PET-OMAD-S (machine-learned potential) gives ordered HfS0.5SeTe0.5 in P3m1, No. 156 (P3m1 site ordering, fraction of unlike pairs = 10%) (remark: doubtful: it includes the strain energy of another functional's geometry) a ΔH_f of -1.26 eV/atom.